We ran HSE06 hybrid DFT on nitrogen in an interstitial position in alpha-Al$_2$O$_3$ (R$\bar{3}$c) (overall spin moment 0 μB when the defect charge is +3, 1 μB when it is +2) (remark: the same atoms are lower as another defect; the carrier changes its orbital on the way; such barriers missed their lab check, and real ones can be far lower) and found that its classical hole trapping barrier from configuration-coordinate potential energy curves, defect charge +2 before capture is 0.21 eV.